DFT results

V on La's site in rhombohedral LaOF [R-3m] was studied in DD-RSH-CAM (remark: further charges may be stable), where its trap level E$_{t}$ − E$_{v}$ (2+/+) equals 2.70 eV, its trap depth E$_{c}$ − E$_{t}$ (2+/+) equals 4.83 eV, its trap level E$_{t}$ − E$_{v}$ (+/0) equals 3.52 eV, its trap depth E$_{c}$ − E$_{t}$ (+/0) equals 4.02 eV, its trap level E$_{t}$ − E$_{v}$ (0/−) equals 5.16 eV and its trap depth E$_{c}$ − E$_{t}$ (0/−) equals 2.38 eV.

FeSi-type AuBe(110) (Be termination above AuBe) was studied in r2SCAN, where its work function Φ equals 4.64 eV.